Calculated properties

r²SCAN run on Co at the Σ11 (113)[1-10] symmetric tilt grain boundary in fcc Rh, substituting for Rh, 1.19 solute atoms per nm² finished: shortest Co-Rh distance = 2.47 Å, Bader charge of the Co solute = 0.49 e, expansion normal to the boundary, relative to the clean one = -0.02 Å, magnetic moment of the Co solute = 2.14 μB